First-principles data

We ran HSE06 level and multiphonon plus radiative capture, with detailed balance on Al$_{8}$Ga$_{28}$N$_{36}$ containing arsenic as an impurity and found that its temperature of the DLTS peak maximum is 343 K. When C in Al12Ga24N36 is calculated with HSE06 level and multiphonon plus radiative capture, with detailed balance, the temperature of the DLTS peak maximum is 563 K. We ran HSE06 level and multiphonon plus radiative capture, with detailed balance on Al$_{16}$Ga$_{20}$N$_{36}$ containing calcium as an impurity and found that its temperature of the DLTS peak maximum is 444 K. When Al$_{8}$Ga$_{28}$N$_{36}$ containing the Mg–As defect complex is calculated with HSE06 level and multiphonon plus radiative capture, with detailed balance, the temperature of the DLTS peak maximum is 797 K.